Calculations on the (001) surface of AuIn2 in P21/m (ending in In over Au) with r2SCAN meta-GGA yield a workfunction of 4.25 eV.
With r2SCAN with HSE06 band edges, we obtain for the palladium vacancy (VPd) in Ca4N2Pd in Cmcm, no. 63 (in the growth that favours it most) a defect formation energy ΔH_D,q (q = +2, E_F = E_V) of -0.57 eV.
With r2SCAN meta-GGA, we obtain for the (011) RhZn5 surface in Immm, no. 71 (terminated by a half-occupied layer of Zn over Zn and Zn) a workfunction of 4.29 eV.
With r2SCAN meta-GGA, we obtain for Ag in dilute solid solution in hexagonal Mn3Sn in P63/mmc, no. 194 (remark: it replaces Mn) a ΔH_sol at saturation of 0.32 eV and a solute-induced volume change of 5.6 Å³ per solute atom.
Calculations on nitrogen at the oxygen position neighboring the oxygen vacancy (NO–VO) in cuprite dicopper oxide with HSE06 hybrid DFT yield an acceptor level (0/-) above E_v of 0.53 eV and an acceptor level (0/-) below E_c of 1.50 eV.
With r2SCAN with HSE06 band edges, we obtain for antimony at the germanium position (SbGe) in CdCu2GeS2Se2 in C2, no. 5 (in the growth that favours it most) a defect formation energy ΔH_D,q (q = +1, E_F = E_V) of 0.62 eV, a defect formation energy ΔH_D,q (q = 0, E_F = E_V) of 1.42 eV and a defect formation energy ΔH_D,q (q = -1, E_F = E_V) of 2.58 eV.
With r2SCAN+rVV10 with HSE06 band edges, we obtain for Er on La's site in BaLaAuTeSe2 in Cmcm (in the growth that favours it most) a defect formation energy E^f for a mid-gap Fermi level of 0.33 eV.
Calculations on the (011) K2PdSe2 surface in Immm, no. 71 (terminated by K over Se, from the bulk band edges) with HSE06 hybrid DFT yield a CBM depth below vacuum of 2.35 eV.